* La2CdCu (P4/mmm), on the lattice of La2AgCu: r2SCAN meta-GGA ρ_0λ within the basal plane 13.85 10⁻¹⁶ Ω m², ρλ product along [001] 14.47 10⁻¹⁶ Ω m²
* ZrAl2Si (I4/mmm): r2SCAN meta-GGA ρ_0λ within the basal plane 14.57 10⁻¹⁶ Ω m², ρλ product along [001] 10.82 10⁻¹⁶ Ω m²
* CaPdPtGa2 (I-4m2): DFT (PBEsol) ρ_0λ within the basal plane 15.13 10⁻¹⁶ Ω m², ρλ product along [001] 12.37 10⁻¹⁶ Ω m², ν_VRH 0.346, polycrystalline longitudinal sound velocity 4.025 km s⁻¹, transverse wave speed c_T in a polycrystalline solid 1.952 km s⁻¹, Debye temperature from elastic constants 248.5 K
* TiHfSb (I4mm): AM05 ρ_0λ within the basal plane 20.02 10⁻¹⁶ Ω m², ρλ product along [001] 9.191 10⁻¹⁶ Ω m²
* Ba2CaAu (P4/mmm): r2SCAN meta-GGA ρ_0λ within the basal plane 18.32 10⁻¹⁶ Ω m², ρλ product along [001] 25.32 10⁻¹⁶ Ω m²
* NbRu2Pt (P4/mmm): r2SCAN meta-GGA ρ_0λ within the basal plane 7.725 10⁻¹⁶ Ω m², ρλ product along [001] 9.742 10⁻¹⁶ Ω m²
* Y4Sc (I4/m): DFT (PBEsol) ρ_0λ within the basal plane 14.77 10⁻¹⁶ Ω m², ρλ product along [001] 9.839 10⁻¹⁶ Ω m², ν_VRH 0.268, polycrystalline longitudinal sound velocity 4.080 km s⁻¹, transverse wave speed c_T in a polycrystalline solid 2.299 km s⁻¹, Debye temperature from elastic constants 247.0 K
* BaSrAgGe (R3m): r2SCAN meta-GGA ρ_0λ within the basal plane 24.30 10⁻¹⁶ Ω m², ρλ product along [001] 189.7 10⁻¹⁶ Ω m²
* BeCu2 (I4/mmm): DFT (PBEsol) ρ_0λ within the basal plane 6.536 10⁻¹⁶ Ω m², ρλ product along [001] 8.812 10⁻¹⁶ Ω m², ν_VRH 0.307, polycrystalline longitudinal sound velocity 5.848 km s⁻¹, transverse wave speed c_T in a polycrystalline solid 3.084 km s⁻¹, Debye temperature from elastic constants 475.5 K
* SrMgZn2Ge2 (P-3m1): DFT (PBEsol) ρ_0λ within the basal plane 23.39 10⁻¹⁶ Ω m², ρλ product along [001] 48.78 10⁻¹⁶ Ω m², ν_VRH 0.272, polycrystalline longitudinal sound velocity 4.244 km s⁻¹, transverse wave speed c_T in a polycrystalline solid 2.376 km s⁻¹, Debye temperature from elastic constants 289.3 K
* TaCu2Al (P4/mmm): r2SCAN meta-GGA ρ_0λ within the basal plane 12.01 10⁻¹⁶ Ω m², ρλ product along [001] 9.107 10⁻¹⁶ Ω m²
* CuVN2 (R-3m): r2SCAN meta-GGA ρ_0λ within the basal plane 22.06 10⁻¹⁶ Ω m², ρλ product along [001] 18.24 10⁻¹⁶ Ω m²
* SrCu2 (P6/mmm), on the lattice of SrZn2: DFT (PBEsol) ρ_0λ within the basal plane 13.48 10⁻¹⁶ Ω m², ρλ product along [001] 21.83 10⁻¹⁶ Ω m²
* Ru2Ni (I4/mmm): r2SCAN meta-GGA ρ_0λ within the basal plane 4.235 10⁻¹⁶ Ω m², ρλ product along [001] 8.029 10⁻¹⁶ Ω m²
* RuCuAl (P-3m1): DFT (PBEsol) ρ_0λ within the basal plane 10.96 10⁻¹⁶ Ω m², ρλ product along [001] 9.614 10⁻¹⁶ Ω m², ν_VRH 0.317, polycrystalline longitudinal sound velocity 6.046 km s⁻¹, transverse wave speed c_T in a polycrystalline solid 3.127 km s⁻¹, Debye temperature from elastic constants 446.3 K
* PtAu2In (I-4m2): r2SCAN meta-GGA ρ_0λ within the basal plane 14.28 10⁻¹⁶ Ω m², ρλ product along [001] 7.897 10⁻¹⁶ Ω m²
* Sc2IrSn (P4/mmm): DFT (PBEsol) ρ_0λ within the basal plane 19.98 10⁻¹⁶ Ω m², ρλ product along [001] 11.53 10⁻¹⁶ Ω m², ν_VRH 0.322, polycrystalline longitudinal sound velocity 4.256 km s⁻¹, transverse wave speed c_T in a polycrystalline solid 2.182 km s⁻¹, Debye temperature from elastic constants 271.9 K
* ScRhCu2 (I4/mmm): r2SCAN meta-GGA ρ_0λ within the basal plane 22.19 10⁻¹⁶ Ω m², ρλ product along [001] 14.78 10⁻¹⁶ Ω m²
* Mg2TaIn (P4/mmm), on the lattice of Mg2HfIn: r2SCAN meta-GGA ρ_0λ within the basal plane 20.68 10⁻¹⁶ Ω m², ρλ product along [001] 20.38 10⁻¹⁶ Ω m²
* titanium(III) nitride (TiN), +2.4% biaxial strain in the (111) plane, other dimensions held: DFT-LDA ρ_0λ within the basal plane 6.168 10⁻¹⁶ Ω m², ρλ product along [001] 5.878 10⁻¹⁶ Ω m², strain energy 23.31 meV per atom, mean in-plane normal stress in the tension-positive convention 16.48 GPa
* Al (Fm-3m), -3.6% uniaxial strain along [111]: DFT (PBEsol) ρ_0λ within the basal plane 4.824 10⁻¹⁶ Ω m², ρλ product along [001] 5.382 10⁻¹⁶ Ω m²
* Cd2AgZn (P4mm): r2SCAN meta-GGA ρ_0λ within the basal plane 9.813 10⁻¹⁶ Ω m², ρλ product along [001] 9.865 10⁻¹⁶ Ω m²
* ordered ScTe0.5Se0.5 (R-3m): r2SCAN meta-GGA ρ_0λ within the basal plane 17.11 10⁻¹⁶ Ω m², ρλ product along [001] 56.32 10⁻¹⁶ Ω m², total energy with respect to the P63/mmc structure 58.09 meV per atom
* RhPt3 (P4/mmm): r2SCAN+D3(BJ)-ATM ρ_0λ within the basal plane 3.739 10⁻¹⁶ Ω m², ρλ product along [001] 4.470 10⁻¹⁶ Ω m², total energy with respect to the Pm-3m structure 0.52 meV per atom